{"compound": "clean m-HfO₂(1̄11)", "system": "ligand transfer O* + PCl3 → O-PCl2* + Cl*, which hands Cl to a top Hf atom (originally bonded to 6 O), 1.31 nm² slab cell", "method": "r2SCAN+rVV10", "transition-state Bader charge of the reacting Hf atom [e]": 2.71, "transition-state Bader charge of the reacting O atom [e]": -1.47, "transition-state Bader charge of the reacting P atom [e]": 1.65, "transition-state Bader charge of the reacting Cl atom [e]": -0.60}